First-principles data

At the r²SCAN level, H interstitial near the amorphous Al2O3/amorphous InGa3Zn2O8 interface (1.3 Å from interface 2 in a-InGa3Zn2O8, bonded to 1 O for q = +1 and to 1 Ga + 1 In for q = -1) (remark: one site in one model; a metastable level in HSE06; the glass itself may hold the carrier; not converged with the cell's size; its depth differs with its charge; the same calculation in HSE06 missed its lab check) shows a transition level above valence band of amorphous InGa3Zn2O8 (0/-1) of 1.13 eV.
According to HISS, V_O near the a-HfO2/a-InGa3Zn2O8 interface (site with 2 Ga and 1 Hf neighbors in amorphous InGa3Zn2O8, 1.4 Å away from interface 1) (remark: one site in one model; one charge is only metastable; includes a wider rearrangement of the stack; not converged with the cell's size; a lower structure may be missing; the same calculation in HSE06 missed its lab check) has a transition level above valence band of amorphous InGa3Zn2O8 (+2/+1) of 4.90 eV.